First-principles data

Zr(NMe2)4 adsorbed on Si(100)-(2×1), with one H on each dimer atom, 0.85 intact molecules per nm² by RPBE-D3//r2SCAN+rVV10 (remark: not checked against measurements) -> adsorption energy, defined as E(adsorbate/surface) − E(surface) − E(free adsorbate) -0.64 eV
Cl2 adsorbed on amorphous SiO2 with 4.1 OH per nm², coverage 0.69 per nm², intact by rev-vdW-DF2//r2SCAN+rVV10 (remark: the same calculation in r2SCAN+rVV10 missed its lab check; one small patch, and a learned potential made the glass; the surface is metastable, as it has a lower form) -> adsorption energy, defined as E(adsorbate/surface) − E(surface) − E(free adsorbate) -0.42 eV